First-principles data

## niobium diboride [R-3m], with the lattice vectors of MoB2
DFT-PBEsol results
electronic density of states near the Fermi level (within about 0.2 eV): 0.124 states/eV per atom

## Hf4AlC2As [P-6m2]
DFT-r2SCAN results
electronic density of states near the Fermi level (within about 0.2 eV): 0.391 states/eV per atom